First-principles data

| Crystal | Theory | Result |
|---|---|---|
| skutterudite PrRu4P12 | AM05 | orientation-averaged shear modulus G 106 GPa; Young's modulus (isotropic average) 266 GPa; isotropic transverse contraction ratio 0.255; elastic modulus C11 320 GPa; elastic modulus C12 112 GPa; elastic modulus C13 112 GPa |
| orthorhombic copper metagermanate | B3LYP | formation energy from the elements -1.38 eV/atom |